Computed values

CGe₃Pb₃Sn (space group P3m1)
functional: HSE06
volume per atom: 27.3 Å³ per atom

ordered AlAs₀.₈Sb₀.₂ (space group Imm2)
functional: PBEsol
bulk modulus B0: 68 GPa